Calculated properties

Bi12TiO20 (space group I23) | PBEsol | E_form -1.43 eV/atom
stibnite Sb2S3 (space group Pnma) | vdW-DF3-opt2 | E_form -0.32 eV/atom [measured: formation enthalpy -36 kcal/mol (298 K)]
rock-salt CaO | RPBE | E_form -2.76 eV/atom [measured: formation enthalpy -635.09 kJ/mol]
orthorhombic PdS2 | PBE | E_form -0.29 eV/atom [measured: formation enthalpy -0.281 eV/atom (298 K)]